{"compound": "MgPbSn2O6", "space_group": "R3", "method": "DFT (PBE)", "atomic volume [A^3/atom]": 13}
{"compound": "InGaN2", "space_group": "Cm", "method": "MACE-MPA-0 (machine-learned potential)", "atomic volume [A^3/atom]": 14}
{"compound": "AlInO3", "space_group": "R3c", "method": "DFT (PBE)", "atomic volume [A^3/atom]": 11}
{"compound": "IrPt2NiSi2", "space_group": "R-3m", "system": "under 2 GPa", "method": "DFT (LDA)", "atomic volume [A^3/atom]": 14}